Calculated properties

r²SCAN+rVV10 predicts that C21H13BF2N2S [P-1, no. 2] has a V/N of 10.0 Å³ per atom.
r²SCAN+rVV10 gives BaSr3Sb3 [P213, no. 198] a shortest Sr–Sb distance of 3.34 Å and a shortest Ba–Sb distance of 3.42 Å.